Computed values

crystal & symmetry & method & result \\
\hline
NaTeI$_4$ & I-4m2, no. 119 & r2SCAN+rVV10 & real part of the dielectric function at 633 nm 0.10; ε″(633 nm) 2.8 \\
NiHf$_2$N$_2$ & I4/mmm, no. 139 & r²SCAN & bulk modulus K 258 GPa \\
CaNi6Al12 & R-3m & r²SCAN & unscreened Drude plasma energy 1.81 eV; minimum Drude plasma frequency over polarization directions 1.71 eV; lowest volume plasmon energy E$_p$ 16.48 eV; quasi-static Q$_{LSPR}$ (−ε$_1$/ε$_2$) at 633 nm 0.02; solar absorptance α$_s$ (opaque) 39 %; fraction of daylight transmitted by a 10-nm-thick film 16 % \\
CuAu$_8$In$_2$ & C2/m, no. 12 & r²SCAN & density of states at the Fermi energy 0.27 per eV per atom \\